r2SCAN gives Ta$_7$Hg$_2$C$_6$ (P-3m1) (no spin) a ΔE$_f$ of -0.55 eV per atom.
RPBE predicts that the (111) Rh$_2$TiSn surface (P4/mmm) (slab: large) has a CO adsorption energy (RPBE) of -0.89 eV.
HSE06 with spin-orbit coupling where it matters, at 300 K gives Be$_2$SeS (P6$_3$mc) a density of states effective mass of holes calculated with the HSE06 hybrid functional of 0.61 m₀.
r2SCAN predicts that UZrC2 (R-3m) has a shear modulus of elasticity of 118 GPa and a Young's modulus (Y) of 287 GPa.
r2SCAN predicts that NdTbGaAlO$_6$ (P-1) has an electronic contribution to the dielectric constant of 4.16, a lowest optical phonon frequency ω$_{opt}$(Γ) of 95 cm⁻¹ and a max. Gamma-point phonon frequency (incl. LO/TO splitting) of 721 cm⁻¹.
r2SCAN gives CaMg$_2$AsP (P2/c) an electron effective mass in the lightest direction of 0.30 m₀, a m*$_e$ along the heaviest axis of 2.22 m₀, an interband spacing to the next-higher band at the electron band edge of 1.00 eV, a smallest vertical gap to the next band up among states near the conduction band edge of 0.00 eV, a splitting between the spin-up and spin-down conduction band minima of 0.00 eV and an effective hole mass m$_h$* along the direction of smallest mass of 0.22 m₀.
HSE06 predicts that SrBe$_{11}$Se$_{12}$ (P-31m) has a theoretical minimum vertical gap between the valence and conduction bands of 1.00 eV and a mass per unit volume of 4.74 g/cc.
r2SCAN+rVV10 predicts that Ti$_2$TaB$_4$Bi (Pmmn) has a ΔE$_f$ of -0.81 eV per atom.